Compound & Space group & Method & Lattice constant a [Å] & Lattice constant c [Å] & Density [g/cm³] & Mean distance to the nearest neighbour [Å] & Shortest distance from Sn to its first shell of neighbours [Å] & Longest distance from Sn to its first shell of neighbours [Å] \\
\hline
tetragonal Sn$_4$PbSe$_5$ & No. 87 & DFT-r2SCAN & 9.578 & 6.052 & 6.442 & 2.989 & 2.979 & 3.043 \\